DFT results

compound	symmetry	functional	remark	Ti2O3–Ti2S3 mixing energy (Immm endmembers as reference) [meV atom⁻¹]
Ti4S5O	C2	SevenNet-l3i5 (machine-learned potential)	doubtful: the cell and its end members may not have kept one structure	51.12